Computed values

According to r2SCAN with HSE06 band edges, F_O in Ti3GeO8 (C222) (crystallographic site 8l, atomic coordinates 0.25, 0.46, 0.75) (remark: further charges may be stable) has a zero phonon line (hole capture at charge 0) of 3.68 eV, a relaxation energy (hole capture at charge 0) of 0.68 eV, a mean phonon energy (hole capture at charge 0) of 90 meV, a lower bound on the Huang Rhys factor (hole capture at charge 0) of 7.6, a classical barrier to nonradiative capture (hole capture at charge 0) of 3.32 eV and an emission peak if radiative (hole capture at charge 0) of 3.00 eV.
At the DFT-r2SCAN level, C on O's site next to Ta on Zr's site in monoclinic ZrO2 (P21/c) (remark: the host may rearrange around C_O(+4)) shows a binding energy (positive if they attract) (C_O(+4) + Ta_Zr(+1) → C_O–Ta_Zr(+5)) of -0.25 eV.
At the r2SCAN with HSE06 band edges level, Al on Si's site in Cu3Ga3SiSe8 (P-4) (in the growth that favours it most) shows a formation energy with Fermi level in mid gap of -0.31 eV.
According to r2SCAN+rVV10 with HSE06 band edges, Te_Hg in HgCd2Te3 (Cmc21) (at the allowed chemical potentials that minimize its formation energy) has a formation energy with Fermi level in mid gap of 1.30 eV.
At the DFT-r2SCAN level, neutral V_O in GdO2 (C2/m) (4i, frac. coords. 0.42 0 0.57, μ_O at the O-rich limit) shows a unrelaxed formation energy of 1.30 eV and a change of net moment of 0.0 μB.
At the DFT-HSE06 level, La on Hf's site next to Sc on Hf's site in HfO2 (Pca21) shows a binding energy (positive if they attract) (La_Hf(-1) + Sc_Hf(-1) → La_Hf–Sc_Hf(-2)) of -0.11 eV.
According to DFT-r2SCAN, a randomly substituted solid solution of (La0.25Gd0.75)2O3 (Ia-3) has a volume of 16 Å³/atom.
According to r2SCAN with HSE06 band edges, V_F in CsBiF6 (R-3) has a unpaired electrons (charge +1) of 0.00, a unpaired electrons (charge 0) of 1 and a unpaired electrons (charge -1) of 0.00.
At the r2SCAN with HSE06 band edges level, V_N in Hf2N2S (Immm) shows a transition level above valence band (+3/+2) of 0.90 eV, a transition level below conduction band (+3/+2) of 2.30 eV, a transition level above valence band (+2/+1) of 1.24 eV, a transition level below conduction band (+2/+1) of 1.96 eV, a transition level above valence band (+1/0) of 2.73 eV and a transition level below conduction band (+1/0) of 0.47 eV.
At the DFT-r2SCAN level, LaTaON2 (Fmmm) shows a cohesive energy with spin-orbit coupling of 6.96 eV/atom.
According to DFT-r2SCAN, a random alloy of Ba0.743Ca0.257F2 (Fm-3m) has a mixing energy of 38.5 meV/atom, an interaction parameter of 0.605 eV per shared site, a density of 4.58 g/cm³ and a volume above Vegard's law of 0.8 %.
According to r2SCAN+rVV10, a randomly substituted solid solution of Sc2Te2.25Se0.75 (Fddd) has a formation energy of -1.6 eV/atom.